According to LDA, VCr (Pm-3m) (at the lattice parameters of VMo) has a DOS within ~0.2 eV of E_F of 1.173 states/eV per atom, a mean magnitude of the group velocity on the Fermi surface of 3.974 10⁵ m/s and a maximum local spin moment of 0.000 μ_B.

According to PBEsol, CaYIrRh3 (R3m) has a DOS within ~0.2 eV of E_F of 0.838 states/eV per atom.

At the LDA level, Ni6Ge2Si (P-62m) ((0001) biaxial strain, ε = -2%) shows a DOS within ~0.2 eV of E_F of 0.296 states/eV per atom.

At the PBEsol level, AgSb3S6 (P-1) (at the lattice parameters of AgBi3S6) shows a DOS within ~0.2 eV of E_F of 0.315 states/eV per atom.

According to BEEF-vdW, SnCu (R-3m) has a DOS within ~0.2 eV of E_F of 0.385 states/eV per atom and a ΔE (vs. P63/mmc phase) of 134.7 meV/atom.

At the r2SCAN level, TiZrZn2 (Fm-3m) shows a DOS within ~0.2 eV of E_F of 0.318 states/eV per atom, a ħω_p (directional average) of 1.763 eV and a ρ_0λ averaged over transport directions of 54.61 10⁻¹⁶ Ω m².

According to r2SCAN, Sr4ZnIn (P4/mmm) (under uniaxial strain of +2.4% in the [001] direction) has a DOS within ~0.2 eV of E_F of 0.789 states/eV per atom, an energy relative to the unstrained structure of 1.890 meV/atom and a σ (uniaxial, tension positive) of 0.563 GPa.

At the HSE06 level, MnRuBi4 (P2/m) (remark: not the ground state) shows a DOS within ~0.2 eV of E_F of 0.287 states/eV per atom, a spin polarization near the Fermi level of -6.40 % and a maximum local spin moment of 3.780 μ_B.

At the PBEsol level, Al3N2Sb (P3m1) shows a DOS within ~0.2 eV of E_F of 0.204 states/eV per atom.

At the optB88-vdW level, In5NAs3Sb (R3m) shows a DOS within ~0.2 eV of E_F of 0.101 states/eV per atom.

According to SOGGA, Nb2HfC3 (Immm) (on the lattice of Nb2TiC3) has a DOS within ~0.2 eV of E_F of 0.285 states/eV per atom.

At the WC level, PdNi (Pm-3m) shows a DOS within ~0.2 eV of E_F of 1.595 states/eV per atom, a mean magnitude of the group velocity on the Fermi surface of 2.773 10⁵ m/s, a spin polarization near the Fermi level of -50.89 % and a maximum local spin moment of 0.754 μ_B.